DFT results

compound, symmetry, case, theory, remark, result
α-quartz SiO2(0001) with a geminal silanol density of 9.7 nm⁻², -, "etch step (*O)SiF3 + ClF3(g) → *OClF2 + SiF4(g) (ClF3 breaking the last Si-O back bond; once the site has reacted with 1 HF), cell area 1.44 nm²", HSE06-D3(BJ)//r2SCAN+rVV10 with a ωB97M-V cluster correction, r2SCAN+rVV10 missed its lab check on barriers; a lower path may exist, reaction barrier measured from the adsorbed initial state 1.41 eV; saddle-point energy relative to the separated-reactant asymptote 1.10 eV; activation energy of the reverse reaction starting from the adsorbed products 1.09 eV
MoO2F2 adsorbed on Mo(110) precovered with 14.3 Zn per nm², -, 1.12 nm² cell, rev-vdW-DF2, -, sum of net atomic Bader charges over the adsorbate -1.05 e; adsorbate-induced work function change 0.53 eV; highest-frequency harmonic mode of the adsorbate 820 1/cm
zinc-blende CdTe, F-43m, "Cu on Cd's site, net spin 1 μB at charge 0 and 0 μB at charge -1", hybrid DFT (HSE06), -, mass-weighted atomic displacement between the relaxed 0 and -1 charge states 2.90 amu^½ Å; maximum displacement of any atom between the q = 0 and q = -1 geometries 0.08 Å
SiF3CH3* dissociation to SiF2CH3* + F* on the CoSi2(110) surface exposing both Co and Si, -, -, optB88-vdW//rev-vdW-DF2, the same calculation in rev-vdW-DF2 missed its lab check, "transition-state energy relative to the adsorbed reactant 1.08 eV; apparent activation barrier, referenced to the gas-phase reactant 0.69 eV"